{"formula": "CH3N(CH)CH3 adsorbate on the Al/Co-terminated CoAl(110) facet", "xc": "optB88-vdW//rev-vdW-DF2", "remark": "the same calculation in rev-vdW-DF2 missed its lab check; some starts fell apart, so it may be short-lived", "energy of formation from CH4(g), NH3(g) and H2(g) [eV]": 2.41}
{"formula": "CHNH adsorbate on the Co/Si-terminated CoSi(100) facet", "xc": "RPBE//rev-vdW-DF2", "remark": "the same calculation in rev-vdW-DF2 missed its lab check", "energy of formation from CH4(g), NH3(g) and H2(g) [eV]": 1.82}